{"compound": "polar o-phase (Pca21) ZrO2 (111) film with 5 layers of metal ions and vacuum on both sides", "system": "polar axis along c, 1 NH3 adsorbed on each surface per 46 Å² cell", "method": "one-shot HSE06 on r2SCAN+rVV10 orbitals and geometries", "remark": "not checked against measurements; sensitive to the arrangement of H; the k-mesh can miss a band edge", "E_ea relative to the bulk conduction-band edge (positively polarised face) [eV]": 0.48, "electron affinity (EA) based on the bulk conduction band edge, on the face with negative polarisation charge [eV]": 1.89}
{"compound": "reaction SiF2CH3* → CH3* + SiF2* on Si-terminated PtSi(011) (axes b < a < c)", "method": "rev-vdW-DF2", "remark": "not checked against measurements", "reaction energy for separately adsorbed reactants and products [eV]": -0.27}
{"compound": "MoOBr(ads) → MoO(ads) + Br(ads) on the Mo(110) surface", "method": "harmonic transition-state theory on rev-vdW-DF2", "remark": "this method missed its lab check on barriers", "200 °C forward rate constant, log10(k/s⁻¹)": 9.4, "300 °C forward rate constant, log10(k/s⁻¹)": 10.0, "400 °C forward rate constant, log10(k/s⁻¹)": 10.4, "log10 of the reverse rate coefficient in s⁻¹ per surface site at 300 °C, for unit coverages of the reacting species": 11.0}
{"compound": "amorphous In-Ga oxide (In:Ga = 3:1)", "system": "In atom (bonded to 6 O at 2.11 to 2.53 Å), defect-free, quenched sample 4", "method": "r²SCAN", "remark": "such values missed their lab check, which had only other elements; a learned potential made the glass", "¹¹⁵In NMR quadrupolar coupling parameter C_Q [MHz]": 245, "asymmetry parameter η of the electric field gradient tensor": 0.50}
{"compound": "zircon (ZrSiO4)", "system": "Li_i", "method": "HSE", "remark": "a lower state may be missing; this method missed its lab check on levels", "full width at half maximum of the emission band at 300 K for hole capture at charge 0 [eV]": 0.69}
{"compound": "gas-phase reaction Ti(OSiMe3)4 → Ti(OSiMe3)3 + OSiMe3", "method": "a collision-limit estimate on ωB97M(2)//PBE0-D3(BJ)", "remark": "not checked against measurements", "log10 of the upper limit to the high-pressure-limit rate constant (s⁻¹) at 200 °C": -31.8, "log10 of the upper limit to the high-pressure-limit rate constant (s⁻¹) at 300 °C": -22.3, "log10 of the upper limit to the high-pressure-limit rate constant (s⁻¹) at 400 °C": -15.6}
{"compound": "single Cu adatom on the W_0.75Si_0.25 top layer of W(110)", "method": "r2SCAN+rVV10", "remark": "the added element's arrangement is assumed", "adatom–Si bond length (shortest) at the most stable site [Å]": 2.29, "elevation above the unadsorbed surface's outermost atom at the energetically lowest site [Å]": 1.54, "Bader charge in the most favourable adsorption site [e]": -0.29, "size of the adatom's Hirshfeld spin moment at its lowest-energy binding site [μ_B]": 0.00}
{"compound": "bare Ru(0001)", "system": "ordered monolayer of the thiol C6H6S (R-SH → RS* + ½ H2, R = phenyl), 3.17 molecules per nm², 1 per cell", "method": "r2SCAN+rVV10 on rev-vdW-DF2 geometries", "remark": "this kind of calculation missed its lab check; such changes were mostly too negative", "work-function modification Δϕ due to the coating [eV]": -1.74}
{"compound": "C2H4 neutral loss (InF3(C2H4)⁻ → InF3⁻, gas phase)", "method": "ωB97M-V//ωB97X-D3(BJ)", "remark": "not checked against measurements", "dissociation energy (T = 0 K) [eV]": 0.16}
{"compound": "SrTiO3 (perovskite, 4 f.u. cell, 3 Ba in place of Sr)", "system": "lowest arrangement found, (001) film at +1% biaxial strain, space group Pmm2, pseudocubic axes a ≤ b, single domain at 0 K and fixed strain", "method": "r2SCAN+rVV10 with PBEsol's Born charges and ε∞", "remark": "this method missed its lab check; for one orientation of the dopants; the cell is polar, so this may be a frozen ferroelectric's response; omits the quantum motion that keeps real SrTiO3 non-polar", "secant permittivity along the film normal between ±1 MV/cm": 170, "through-thickness polarization induced by a 1 MV/cm field [μC cm⁻²]": 14.93, "volumetric energy storage density (ESD) at 1 MV/cm applied across the film thickness [J/cm³]": 5.26}
{"compound": "amorphous In-Ga-Zn oxide (In:Ga:Zn = 1:2:1)", "system": "Ga atom (bonded to 4 O at 1.82 to 1.87 Å), defect-free, quenched sample 2", "method": "HSE06 on r2SCAN geometries", "remark": "such values missed their lab check; a learned potential made the glass", "NQCC C_Q for Ga-71 [MHz]": -13.6}
{"compound": "a-InGaZnO4", "system": "O atom (of those within 4 Å) whose 1s level changes most at an O vacancy (charge 0)", "method": "r2SCAN with half a core hole", "remark": "such values missed their lab check; a learned potential made the glass; some sites may ionize in a larger cell; some sites include a lasting rearrangement of the glass", "64-site average of the O K-shell photoabsorption threshold E_th (0.25 Mb crossing, 1 eV smearing, calibrated to the experimental ZnO peak position) [eV]": 531.63, "O K-edge XAS leading-edge position at a cross section of 0.25 Mb, minimum over 64 absorbing sites, with 1 eV broadening and energies calibrated to the measured ZnO peak [eV]": 530.28, "max E_onset of the O K edge (64 sites, σ_abs = 0.25 Mb, broadening 1 eV, aligned to exp. ZnO peak) [eV]": 532.95, "1σ width of the distribution of O K-edge absorption onset energies over 64 sites [eV]": 0.56, "mean O K-edge absorption threshold energy over the 3 sites coordinated to 2 Ga and 1 Zn (defined at 0.25 Mb, 1 eV broadening, energy axis calibrated on the measured ZnO peak) [eV]": 532.60, "mean O K-edge absorption threshold energy over the 6 sites coordinated to 1 Ga and 2 Zn (defined at 0.25 Mb, 1 eV broadening, energy axis calibrated on the measured ZnO peak) [eV]": 531.79}
{"compound": "copper (Cu)", "space_group": "Fm-3m", "system": "F atom adsorption on the (111) surface, unreconstructed (332) vicinal face with 11.7 Å terraces, close-packed B ledges (triangular microfacets) decorated with one fluorine atom per 7.6 Å, each attached to 2 Cu of the ledge's top edge", "method": "RPBE on rescaled PBEsol geometries", "remark": "not checked against measurements", "ΔE vs. lowest-energy terrace site [eV]": -0.34}
{"compound": "α-cristobalite SiO2(101) surface with 4.9 single silanols/nm²", "system": "etch step (*O)3SiH + HCl(g) → (*O)2SiHCl + *OH (HCl breaking the Si-O back bond), simulation cell of 1.63 nm²", "method": "r2SCAN+rVV10", "remark": "charges from the smooth valence density", "q_Bader(TS) summed over the atoms from the gas [e]": -0.07, "combined Bader charge of the atoms originally in the gas phase, with the products still adsorbed [e]": -0.09}
{"compound": "substitutional nitrogen on the sulfur sublattice of an unsupported 2H-MoS2 monolayer at 2% tensile biaxial strain", "method": "HSE", "remark": "such values missed their lab check", "donor level (+/0) above E_v [eV]": -0.05, "donor ionization energy (+/0) [eV]": 1.80, "(+1/0) charge transition level relative to the vacuum level [eV]": -6.33, "acceptor ionization energy (0/−) [eV]": 1.01, "acceptor level (0/−) below E_c [eV]": 0.74, "(0/-1) charge transition level relative to the vacuum level [eV]": -5.27}
{"compound": "V adatom on free-standing graphene with a 21.8° tilt grain boundary of pentagon-heptagon pairs", "method": "RPBE on r2SCAN+rVV10 geometries", "remark": "the same calculation in r2SCAN+rVV10 missed its lab check", "adsorption energy at the most stable site, relative to the isolated atom (positive = bound) [eV]": 1.33, "saddle-point energy for permeation relative to the free atom [eV]": 2.54, "energy at the most stable site relative to an adatom on the pristine sheet [eV]": -0.67, "energy difference between the penetration transition state and an adatom on the pristine sheet, positive if the transition state is higher [eV]": 3.20}
{"compound": "the gas-phase ligand exchange MoBr4 + AlCl3 → MoBr3Cl + AlBrCl2", "method": "ωB97X-D3(BJ)", "length of the new molybdenum–chlorine bond in the first reaction product [Å]": 2.22, "Mayer bond order (MBO) of the newly formed Mo–Cl bond in the first product": 1.13, "Hirshfeld charge of Mo in the first product [e]": 0.52, "d(Al–Br) of the new bond in the second product [Å]": 2.22, "second-product Mayer bond order for the newly created Al–Br bond": 1.27, "net charge on Al in the second product from Hirshfeld population analysis [e]": 0.51}
{"compound": "CO/Rh(111) with 4.0 CO nm⁻² preadsorbed", "system": "in-plane cell area 1.01 nm²", "method": "rev-vdW-DF2", "sum of net atomic Bader charges over the adsorbate [e]": -0.24, "ΔΦ_ads [eV]": 0.17, "highest-frequency harmonic mode of the adsorbate [cm⁻¹]": 1800}
{"compound": "bare TiN(100)", "system": "reaction Ru(dmbd)(CO)3 → Ru(dmbd)(CO)2* + CO* (Ru(dmbd)(CO)3 = tricarbonyl(2,3-dimethylbutadiene)ruthenium) at a full inhibitor layer of butylphosphonic acid (bound by BuPO3H2 → PC4H10O3* + ½ H2; 5.6 per nm²), 1.78 nm² cell, gas at 10 Pa", "method": "transition-state theory on r2SCAN+rVV10", "remark": "not checked against measurements; a surface atom is drawn up, over an unknown barrier; from a constrained structure, not a true saddle; its electronic state is in doubt; with estimated vibrations", "log₁₀ of the Arrhenius prefactor for the surface reaction starting from the adsorbed state, in s⁻¹, at 250 °C": 11.8, "log10[k(250 °C)/s⁻¹] for the adsorbed precursor state reacting": -91.7}
{"compound": "Sr2ZrO4 in the Ruddlesden-Popper structure", "system": "(001) film at -2% biaxial strain, space group Pbca, the ideal Ruddlesden-Popper cell's axes a ≤ b, single domain at 0 K and fixed strain", "method": "r2SCAN+rVV10 with PBEsol's Born charges and ε∞", "remark": "not checked against measurements", "secant permittivity along the film normal between ±1 MV/cm": 14.5, "through-thickness polarization induced by a 1 MV/cm field [μC cm⁻²]": 1.19, "volumetric energy storage density (ESD) at 1 MV/cm applied across the film thickness [J/cm³]": 0.60}
{"compound": "tetragonal (P42/nmc) Hf0.5Zr0.5O2 with Al on 6.25% of the cation sites and compensating vacancies on 1.56% of the O sites", "system": "clamped to the polar phase's (111) plane at 0% biaxial strain, in its own lowest orientation, one quasi-random Hf15Zr15Al2O63 cell", "method": "GGA-PBEsol", "remark": "not checked against measurements; the tetragonal cell is distorted, and is tetragonal only on average", "smallest pseudocubic lattice constant [Å]": 5.061, "intermediate pseudocubic lattice parameter [Å]": 5.068, "largest pseudocubic lattice parameter [Å]": 5.186}
{"compound": "polar orthorhombic Hf0.5Zr0.5O2 whose cation sites are 3.12% Ga and 3.12% Sc, with 1.56% of the O sites vacant to compensate", "system": "relaxed lattice parameters and positions (zero stress), one Hf15Zr15GaScO63 SQS, no configurational averaging", "method": "r2SCAN+rVV10", "remark": "not checked against measurements", "cell parameter a [Å]": 5.238, "lattice parameter b [Å]": 5.033, "lattice constant c [Å]": 5.066}
{"compound": "(111)-oriented bixbyite In2O3 with a bare surface", "system": "surface In atom (bonded to 5 O, and to O of the adsorbate; 0.9 Å below the adsorbate-free surface's top heavy atom; one of 2 alike) beside reacted acetylacetone (enol) (split into C5H7O2 (on In) and H (on O)), adsorbed at a surface density of 0.56 × 10¹⁴ per cm²", "method": "r2SCAN ΔSCF on r2SCAN+rVV10 geometries", "remark": "its calibration, in a metal, may not carry over; other products may be lower", "BE(In 3d5/2) relative to E_vac of the surface prior to adsorption (single-line experimental calibration) [eV]": 449.51}
{"compound": "amorphous In-Ga-Zn oxide (In:Ga:Zn = 1:3:2)", "system": "O atom (bonded to 1 In and 2 Ga; 3.65 Å from the defect) at interstitial H (charge +1; as a hydroxyl; nearest metals Ga at 2.5 Å, Zn at 2.7 Å, In at 2.8 Å, Ga at 3.4 Å and Ga at 3.4 Å)", "method": "HSE06 on r2SCAN geometries", "remark": "such values missed their lab check; a learned potential made the glass", "electric quadrupole coupling constant C_Q of the O-17 nucleus [MHz]": 6.25}